Simulation summary

MnRhO3 (Cc) was studied in r²SCAN+U, where its site magnetic moment (max.) equals 3.54 μB, its spontaneous magnetization equals 0.89 T, its magnitude of the spin polarisation P at the Fermi energy equals 100 % and its energy change from FM to the most stable non-FM ordering equals 57.4 meV per magnetic atom. monoclinic Gd₂O₅Rb₃ (P2/m, no. 10) was studied in r2SCAN, where its site magnetic moment (max.) equals 6.86 μB, its spontaneous magnetization equals 0.00 T and its energy change from FM to the most stable non-FM ordering equals -4 meV per magnetic atom.